| compound | symmetry | system | functional | remark | result |
|---|---|---|---|---|---|
| vacuum-separated HfO2 (001) slab containing 2 cation layers and constructed from the monoclinic structure (space group P21/c) | - | uncovered surfaces | HSE06 on r2SCAN+rVV10 geometries | this method missed its lab check; it may have no barrier to the lower form; only metastable; the k-mesh can miss a band edge | depth of the bulk valence band maximum below the higher of the two surface vacuum levels 8.16 eV; ionisation energy I from bulk Ev at the face with lower E_vac 8.15 eV |
| polar orthorhombic HfO2 (space group 29) with cation-site Sc at 6.25% and compensating O vacancies on 1.56% of the O sublattice | - | (001) film, +3% epitaxial strain, one Hf30Sc2O63 SQS supercell | DFT (PBEsol) | not checked against measurements | one third of the trace of the static dielectric tensor at fixed strain 26.5; out-of-plane static relative permittivity of the film, strain-clamped 26.6; mean optical dielectric constant 5.07; static relative permittivity εr along the long axis a at constant strain 21.8; εb at fixed strain (static) 31.1; clamped static relative permittivity along the polar axis c 26.6 |
| amorphous In-Ga-Zn-O (In:Ga:Zn = 2:1:1) | - | O atom (bonded to 2 In, 1 Ga and 1 Zn; 2.47 Å from the defect) at interstitial H (charge -1; as a hydroxyl; nearest metals Ga at 2.4 Å, In at 2.5 Å, In at 2.6 Å, Zn at 2.7 Å and In at 3.0 Å) | LAK on r2SCAN geometries | such values missed their lab check; a learned potential made the glass; it may ionize in a larger cell; metals trap two of the electrons, and in HSE06 such forms are almost never as stable as charge +1 | ¹⁷O quadrupolar coupling constant C_Q 1.96 MHz |
| Ti(CH2) adsorbed on Si-terminated C54-TiSi2(111) | - | - | RPBE//rev-vdW-DF2 | the same calculation in rev-vdW-DF2 missed its lab check | reaction energy of formation from solid titanium, gaseous CH4 and gaseous H2 0.83 eV |
| H + Cu system (two neutral atoms in free space) | - | lowest electronic state found, classical scattering, repulsive part of the potential, vs. center-of-mass energy | scalar-relativistic Hartree-Fock | not checked against measurements | transport cross-section σtr at E = 100 eV 0.712 Å²; transport cross-section σtr at E = 300 eV 0.339 Å²; transport cross-section σtr at E = 1000 eV 0.125 Å²; transport cross-section σtr at E = 3000 eV 0.0378 Å² |
| gaseous TiEtCl | - | name: chloro(ethyl)titanium | B2GP-PLYP-D3(BJ)//ωB97X-D3(BJ) | not checked against measurements; not a one-electron transition, so may not be a spectrum's first strong band | ionization energy without geometry relaxation 7.10 eV |
| amorphous SiO2 with 4.1 OH per nm² | - | reaction O-H* + PH2(tBu) → O-PH(tBu)* + H2 (PH2(tBu) = (tert-butyl)phosphine), 1.45 nm² cell | optB88-vdW//r2SCAN+rVV10 | not checked against measurements; one patch of a glass that a learned potential made; the slab has a lower form | reaction energy to the adsorbed products, relative to the separated reactants -0.68 eV; reaction energy to the fully separated products, referenced to the separated reactants -0.60 eV; by-product desorption energy 0.08 eV |
| beta-Si3N4 | P63/m | S on N's site, charge -2, spin 1/2, on the N site with 3 Si at a mean 1.74 Å, about C1 symmetry, nucleus: Si with 3 N at 1.79 to 1.80 Å and 1 S at 2.21 Å, with the most spin | HSE06 hybrid DFT | this charge is never the stable one | Voronoi spin population of the atom 0.347 electrons; s-projected spin magnetization within the atom's PAW sphere 0.048 electrons; p-orbital spin population in the atom's PAW sphere 0.094 electrons; d contribution to the site's PAW-sphere spin magnetisation 0.020 electrons |
| HfZrO4 | #65 | titanium on the zirconium site | DD-RSH-CAM | this method missed its lab check on levels | ZPL for capture of a valence-band hole (initial charge state -1) 4.02 eV; relaxation energy for hole capture in charge state -1 1.31 eV; mean phonon energy Eph for capture of a hole by the -1 charge state 76 meV; lower bound on the Huang–Rhys factor S for hole capture in charge state -1 17.3; classical hole capture barrier (q = -1) 1.39 eV; PL peak position for radiative hole capture by the -1 charge state 2.71 eV |
| 2H-WS2 | - | silver interstitial defect | r2SCAN+rVV10 with HSE06 band edges | a lower state may be missing | max. stable charge state q 1 e; lowest stable charge state q 0.00 e |
| fluorinated α-Al2O3(0001) with 15.3 F/nm² | - | reaction Al(C2H5)3* → Al vacancy + Al(C2H5)3(g) at a top Al atom (originally bonded to 3 O and 3 F), surface area of 1.37 nm² per cell | rev-vdW-DF2//r2SCAN+rVV10 | not checked against measurements | desorption energy (E_des) of the etch product 0.71 eV |
| the reaction Al(CH3)2Cl2* → Al(CH3)2Cl* + Cl* on Al/Ni-terminated NiAl(110) | - | - | optB88-vdW//rev-vdW-DF2 | the same calculation in rev-vdW-DF2 missed its lab check | activation energy from the adsorbed reactant 0.35 eV |
| ZnO | - | antimony on the zinc site, q = +1, n_def = 1 × 10²⁰ cm⁻³, no scattering by free carriers | r2SCAN + T-matrix and Boltzmann transport | this method missed its lab check on dopants that give free carriers; the defect's scattering is probably a little low | mode-averaged phonon-defect scattering rate at ν = 1.5 THz 210 ns⁻¹; mode-averaged phonon-defect scattering rate at ν = 2 THz 110 ns⁻¹; mode-averaged phonon-defect scattering rate at ν = 3 THz 54 ns⁻¹; mode-averaged phonon-defect scattering rate at ν = 4 THz 49 ns⁻¹ |
| CH3CH2CH3 adsorbed on Si-terminated ZrSi2(021) (axes c < a < b) | - | - | r2SCAN+rVV10//rev-vdW-DF2 | the same calculation in rev-vdW-DF2 missed its lab check on binding energies | harmonic ΔG_ads at 200 °C, 10 Pa 0.77 eV; harmonic ΔG_ads at 300 °C, 10 Pa 0.99 eV; harmonic ΔG_ads at 400 °C, 10 Pa 1.20 eV |
| acetic acid adsorbed on bare NiSi(010), in the setting Pnma, whose b is the shortest axis | - | non-dissociative adsorption, θ = 0.89 nm⁻² | vdW-DF2 | the thin slab distorts; the surface is metastable, as it has a lower form; at best metastable, as a reacted form is lower in r2SCAN+rVV10 | shortest O-Si bond length between adsorbate and surface 1.71 Å |
| Nb2O5 glass | - | one H2 molecule, lowest-energy solute site in one amorphous cell, centred 2.46 Å from the nearest atom of the solute-free host, minimum solute–host separation r(H–Nb) = 2.46 Å | PBE0-D3(BJ) on r2SCAN+rVV10 geometries | not checked against measurements; a learned potential made the glass | insertion energy (from the gas phase, negative when bound) -0.20 eV |